Within r2SCAN, CoGa3 [P42/mnm] is found to have a D_calc of 7.28 g/cc, a decomposition energy ΔEd (compound minus competing phases) of -31 meV atom⁻¹, an atomization energy per atom of 3.50 eV/atom and a DOS at EF of 0.20 per eV per atom. Within r2SCAN, Y2Zr2O7 pyrochlore is found to have a D_calc of 5.43 g/cc, a decomposition energy ΔEd (compound minus competing phases) of 55 meV atom⁻¹ and an atomization energy per atom of 7.37 eV/atom. HgPtTe2Cl2 [P3121] was studied in r²SCAN+rVV10, where its D_calc equals 7.36 g/cc and its atomization energy per atom equals 3.03 eV/atom. ZnAl4ON4 [R3m] was studied in r2SCAN, where its D_calc equals 3.82 g/cc, its decomposition energy ΔEd (compound minus competing phases) equals 43 meV atom⁻¹ and its atomization energy per atom equals 5.40 eV/atom. Mo2CuGa2Al3 [P-4m2] was studied in revTPSS, where its D_calc equals 6.94 g/cc and its DOS at EF equals 0.11 per eV per atom. HgAs2 [P-3m1] was studied in HSE06+D3, where its D_calc equals 8.05 g/cc and its decomposition energy ΔEd (compound minus competing phases) equals 85 meV atom⁻¹. Within r²SCAN+rVV10, Pt2ThSe2S2 [C2/c] is found to have a D_calc of 9.52 g/cc and an atomization energy per atom of 5.43 eV/atom. Bi2HgTe4 [R-3m] was studied in r²SCAN+D4, where its D_calc equals 8.08 g/cc and its decomposition energy ΔEd (compound minus competing phases) equals 44 meV atom⁻¹. Within r²SCAN+rVV10, Cu4WO5 [I-4] is found to have a D_calc of 6.43 g/cc and an atomization energy per atom of 5.05 eV/atom. Mo5SiP4 [P-6m2] was studied in r2SCAN, where its D_calc equals 7.23 g/cc, its decomposition energy ΔEd (compound minus competing phases) equals 25 meV atom⁻¹, its atomization energy per atom equals 5.26 eV/atom and its DOS at EF equals 0.46 per eV per atom. Pd2CuSn [P4/mmm] was studied in r2SCAN, where its D_calc equals 10.68 g/cc, its decomposition energy ΔEd (compound minus competing phases) equals 44 meV atom⁻¹, its atomization energy per atom equals 4.19 eV/atom and its DOS at EF equals 0.36 per eV per atom. In experiments on Pd2CuSn (cabriite), the density is 10.7 g/cm³. Within r2SCAN, FeSn [P4/mmm] is found to have a D_calc of 8.76 g/cc, a decomposition energy ΔEd (compound minus competing phases) of 457 meV atom⁻¹, an atomization energy per atom of 3.51 eV/atom and a DOS at EF of 0.41 per eV per atom.